Computed values

According to DFT-HSE06, Cr3Si4 [I4/mmm] has an average DOS within approximately ±0.4 eV of the Fermi level of 0.247 states/eV per atom.
According to DFT-r2SCAN, Ag2TeS [Cmc21] (remark: doubtful: it includes the strain energy of another functional's geometry) has an enthalpy of formation of -0.03 eV/atom.
According to PET-OMat-S (machine-learned potential), lead on the indium site (Pb_In) in GaInCo2Ir2Hf2 [P-4m2] (substitution level 1/4) has a substitution energy E_sub of 1.29 eV.
At the HSE12s level, the (100) surface of MgGaAs [C2] (11.1 Å film) (remark: doubtful: it includes the strain energy of another functional's geometry) shows a specific surface energy of 0.50 J/m^2.
At the DFT-PBEsol level, Nb2Zr2Hf3N7 [R3m] shows an average DOS within approximately ±0.4 eV of the Fermi level of 0.343 states/eV per atom.
At the DFT (LDA) level, GaCuY2 [P4/mmm] (remark: doubtful: it includes the strain energy of another functional's geometry) shows an enthalpy of formation of -0.41 eV/atom.
According to PBEsol+DMFT, NiIr3 [Fmmm] has a largest long-lived d-shell local moment in the paramagnetic state of 0.200 μB, a maximum instantaneous local moment of a d shell of 1.066 μB and a quasiparticle mass enhancement of 1.226.
According to r²SCAN+rVV10, Ni2TiZrGe2 (11-20) [R3m] (slab thickness = 8.1 Å) has a specific surface energy of 2.53 J/m^2.
At the r²SCAN+D4 level, As substituting for Se (site 5 of 5) in Mg3Cd3Se5Te [P3m1] (1 in 20) shows a substitution energy E_sub of 3.00 eV.
At the optPBE-vdW level, Al substituting for Cd in NaCuCdS2 [P3m1] (1 in 9) (remark: doubtful) shows a substitution energy E_sub of -0.24 eV.
According to HSE12, a neutral platinum-on-palladium antisite defect (Pt_Pd) in InPdPt [C2/m] (36 atoms per supercell) has an average DOS within approximately ±0.4 eV of the Fermi level of 0.234 states/eV per atom.
According to DFT-r2SCAN, tantalum on the titanium site (Ta_Ti) in MoTiSTe3 [P3m1] (substitution level 1/4) (remark: doubtful: it includes the strain energy of another functional's geometry) has a substitution energy E_sub of 1.04 eV.